Calculated properties

IrTaSi (space group Pnma), neutral Ir antisite on the Si site, 24-atom simulation cell, with respect to the elemental phases / PBEsol / defect formation energy: 2.4 eV
C54-titanium disilicide, Bi replacing Ti, on 1 of 12 sublattice sites / SOGGA / density of states within about 0.4 eV of the Fermi level: 0.405 states/eV per atom
hexagonal close-packed aluminium(10$\bar{1}$1) surface, 6.5 Å thick layer / HSEsol (remark: doubtful: it includes the strain energy of another functional's geometry) / surface energy: 0.9 J/m2; vs measured: Al (Fm-3m): mean surface energy = 0.98 J/m²
RhNaS$_2$(11$\bar{2}$0) surface (space group P$\bar{3}$m1), 3.6 Å thick layer / LDA (remark: doubtful: it includes the strain energy of another functional's geometry) / surface energy: 0.9 J/m2
ordered In$_{0.6}$Al$_{0.4}$P(110) surface (space group C2/m), 14.1 Å thick layer / PBEsol / mean distance to the nearest neighbour: 2.482 Å / distance between the film's outermost nuclei: 14.03 Å / shortest distance between two atoms: 2.344 Å
Ni$_4$Pt$_3$(010) surface (space group Immm), 7.1 Å thick layer / WC / density of states within about 0.2 eV of the Fermi level: 1.676 states/eV per atom / spin polarisation near the Fermi level: -61.69 % / largest spin moment on one atom: 0.803 μB
Ru$_2$Ag$_3$LiO$_6$ (space group C2/m) / r2SCAN+rVV10 / net moment: 0.3 μB/atom
ZnPdZrMg (space group F$\bar{4}$3m), neutral vacancy on the Mg sublattice, 32-atom simulation cell, with respect to the elemental phases / r2SCAN+SOC / defect formation energy: 2.5 eV
V$_2$TiSi$_6$(001) surface (space group C222), 6.4 Å thick layer / r²SCAN / computed band gap: 0.0 eV
NiRh$_5$Ta$_2$ (space group Pbam), neutral vacancy on the Rh sublattice (site 3 of 3), 32-atom simulation cell, with respect to the elemental phases / r²SCAN / defect formation energy: 2.7 eV
ordered W$_{0.8}$Mo$_{0.2}$ (space group I4/m), neutral vacancy on the W sublattice, cell size N$_{atoms}$ = 25 / r²SCAN / mean outward shift of the defect site's first shell of neighbours: -0.016 Å / largest shift of a host atom: 0.025 Å
In$_6$YCa (space group P4/mmm), Sr replacing Y, on 1 of 4 sublattice sites / HSE06 (remark: doubtful: it includes the strain energy of another functional's geometry) / substitution energy: 0.8 eV
Ru$_3$Ti$_5$, slab cut parallel to the (110) plane, thickness ~9 Å, Mn replacing the outermost Ru atoms / PBEsol / computed band gap: 0.0 eV
GaCo$_2$Hf (space group P6$_3$/mmc) / PBEsol+DMFT / largest lasting moment of a d shell in the paramagnet: 0.273 μB / largest instantaneous moment of a d shell: 1.430 μB
Hf$_3$N(11$\bar{2}$0) surface (space group P6$_3$22), 13.8 Å thick layer / r²SCAN / surface energy: 2.8 J/m2
Ba3NbCr2O9 (space group P-3m1) / r2SCAN+rVV10 / density of states within about 0.4 eV of the Fermi level: 0.398 states/eV per atom / largest spin moment on one atom: 2.145 μB
C (space group P6/mmm), sheet, 1 layer / r²SCAN / computed band gap: 0.0 eV; vs measured: C (graphene, P6/mmm): band gap = 0.0 eV (monolayer)
Al$_2$ScB$_6$ (space group P6/mmm), neutral vacancy on the B sublattice, cell size N$_{atoms}$ = 54 / HLE17 / density of states within about 0.4 eV of the Fermi level: 0.192 states/eV per atom
ZrYHCl(11$\bar{2}$0) surface (space group R3m), 7.0 Å thick layer / r²SCAN / ionization energy: 2.9 eV
Co$_3$Ti$_4$ (space group R$\bar{3}$), neutral vacancy on the Ti sublattice (next to 7 Co and 7 Ti), 28-atom supercell, Ti-rich conditions / PET-OMat-S (machine-learned potential) / defect formation energy: 0.2 eV
AlAg$_2$TeSe$_4$ (space group P1), Ge replacing Al, on 1 of 4 sublattice sites / LDA (remark: doubtful: it includes the strain energy of another functional's geometry) / substitution energy: 1.4 eV
MgCoGe (space group P4/nmm), Rh substituting for Co, 1 in 8 / LAK (remark: doubtful: it includes the strain energy of another functional's geometry) / substitution energy: -1.2 eV
Nb2Sn3S6Se4 (space group Cm) / rVV10 / volume: 25 Å³/atom
IrPtSn4 (space group P4/mmm), Cu substituting for Ir, 1 in 4 / HISS (remark: doubtful) / density of states within about 0.4 eV of the Fermi level: 0.233 states/eV per atom